First-principles data

| Compound | Space group | Case | Theory | Result | observed |
|---|---|---|---|---|---|
| tetragonal MgGa2SiN4 | I-42m, #121 | - | DFT (r2SCAN) | density 4.70 g/cm³; energy above competing phases 29 meV/atom; cohesive energy 4.88 eV/atom | - |
| trigonal ordered Hf0.8Ti0.2O | P31m, #157 | - | r2SCAN+U | density 11.54 g/cm³; energy above competing phases 128 meV/atom | - |
| rhombohedral Ca3IrO6 | R-3, #148 | - | DFT (r2SCAN) | density 4.91 g/cm³; energy above competing phases -48 meV/atom; cohesive energy 5.41 eV/atom | - |
| rhombohedral TlBO2 | R-3c, #167 | - | DFT (r2SCAN) | density 6.56 g/cm³; energy above competing phases 41 meV/atom; cohesive energy 5.42 eV/atom | - |
| orthorhombic CaNiCo2O6 | Cmcm, #63 | - | r2SCAN+rVV10 | density 4.76 g/cm³; energy above competing phases -23 meV/atom; cohesive energy 5.16 eV/atom | - |
| monoclinic Rb3Au3Zn4 | P21/m, #11 | - | DFT (r2SCAN) | density 6.15 g/cm³; energy above competing phases 15 meV/atom; cohesive energy 2.07 eV/atom; states at Fermi level 0.27 per eV per atom | - |
| triclinic Co4Sn6Te3S3 | P-1, #2 | spin-restricted | DFT (r2SCAN) | density 6.87 g/cm³; cohesive energy 3.61 eV/atom | - |
| α-CsSb | - | - | DFT (r2SCAN) | density 4.38 g/cm³; energy above competing phases -38 meV/atom; cohesive energy 2.23 eV/atom | density 4.58 g/cm³ (X-ray) |
| tetragonal Lu5CN4 | I4/mmm, #139 | - | DFT (r2SCAN) | density 11.59 g/cm³; energy above competing phases 70 meV/atom; cohesive energy 6.53 eV/atom; states at Fermi level 0.28 per eV per atom | - |
| AlSiSe | R-3m | - | r2SCAN+D4 | density 3.17 g/cm³ | - |
| MgZn3N2I2 | Pbca | - | r2SCAN+rVV10 | density 5.14 g/cm³; energy above competing phases 21 meV/atom; cohesive energy 2.93 eV/atom | - |
| Nb3TcSi8 | P4/mmm | - | DFT (r2SCAN) | density 5.89 g/cm³; energy above competing phases 87 meV/atom; cohesive energy 5.68 eV/atom; states at Fermi level 0.19 per eV per atom | - |
| CsCl-type MgPd | Pm-3m, #221 | - | DFT (r2SCAN) | density 6.93 g/cm³; cohesive energy 3.63 eV/atom; states at Fermi level 0.399 per eV per atom | - |
| Co3RhSn3Ge3Te6 | R-3 | - | DFT (r2SCAN) | density 7.36 g/cm³; energy above competing phases 18 meV/atom; cohesive energy 3.66 eV/atom | - |
| Nb2S | P4/mmm | - | rev-vdW-DF2 | density 7.13 g/cm³; energy above competing phases 58 meV/atom; states at Fermi level 0.61 per eV per atom | - |
| monoclinic Si3B4O12 | C2, #5 | - | r2SCAN+rVV10 | density 2.44 g/cm³; energy above competing phases 31 meV/atom; cohesive energy 6.63 eV/atom | - |